Computed values

NiTe2O6F2 (space group P-3) | rev-vdW-DF2 | computed E_gap: 0.00 eV
monoclinic Pd2Pt3Fe2 (space group C2/m), spins parallel | GGA-PBEsol | computed E_gap: 0.00 eV
C14H12N2S4 (space group P-1), at 2 GPa | M06 | computed E_gap: 2.30 eV
rhombohedral SnGe11Si2 (space group R3m), at 4 GPa | evGW0@r2SCAN (remark: doubtful) | computed E_gap: 0.49 eV
hexagonal CsBrF2 (space group P63/mmc) | r²SCAN | computed E_gap: 3.64 eV
hexagonal Bi2VZr3Ti3 (space group P-62m), on the lattice of Hf3Zr3VBi2 | HSE12 | computed E_gap: 0.00 eV
thortveitite-type In2Si2O7, -1% uniaxial strain along [001] | HSE06@PBE | computed E_gap: 4.66 eV
orthorhombic HZnOF (space group Pmn21) | QSGW | computed E_gap: 7.30 eV; vs measured: HZnOF (Pna21): optical gap 3.25 eV (298 K, indirect transition assumed, UV-Vis Tauc plot)